First-principles data

Crystal & Symmetry & Case & Theory & Surface energy σ [J m-2] \\
\hline
MgBe$_2$(CN$_2$)$_3$ & P$\bar{3}$c1 & (10$\bar{1}$0) facet & r2SCAN & 0.25 \\